F42Si13 (space group #6) / HSE06 / computed VBM–CBM gap: 3.1 eV
CaPd2In (space group Fm-3m) / PBEsol / calculated density: 8.25 g/cm^3 / energy above the lowest-energy combination of other phases: 42 meV/atom / density of states at the Fermi energy: 0.49 per eV per atom